Simulation summary

[DFT-LDA] BaSrTiSnO6 (I-4) (remark: doubtful: it includes the strain energy of another functional's geometry): energy of mixing ΔE_mix (reference states: Sr2TiSnO6 and Ba2TiSnO6, both in space group I4/m) = 11.04 meV atom⁻¹